Simulation summary

According to PBE+D3(BJ), trigonal TaWS2Se2 in No. 156 ((0001) biaxial strain, ε = +0.5%) has a lattice constant a of 3.303 Å, a lattice constant c of 24.73 Å, a density of 8.338 g/cm³, a mean distance to the nearest neighbour of 2.494 Å, a shortest distance from S to its first shell of neighbours of 2.429 Å and a longest distance from S to its first shell of neighbours of 2.451 Å. At the DFT-LDA level, FeCoB in Ima2 shows a lattice constant a of 4.108 Å, a lattice constant b of 4.921 Å, a lattice constant c of 4.917 Å, a density of 8.391 g/cm³, a mean distance to the nearest neighbour of 2.084 Å and a shortest distance from Co to its first shell of neighbours of 2.090 Å. According to DFT-LDA, cubic Mo2Ir in No. 225 (under 3 GPa pressure) has a lattice constant a of 5.917 Å, a density of 12.32 g/cm³, a mean distance to the nearest neighbour of 2.562 Å and a mean distance from the Ir site to its 8 nearest neighbours of 2.562 Å. At the DFT (PBEsol) level, monoclinic Al2Ga2P3As in No. 6 (under 0.5 GPa pressure) shows a lattice constant a of 6.382 Å, a lattice constant b of 3.877 Å, a lattice constant c of 6.710 Å, a density of 3.612 g/cm³, a mean distance to the nearest neighbour of 2.367 Å and a shortest distance from Ga to its first shell of neighbours of 2.360 Å.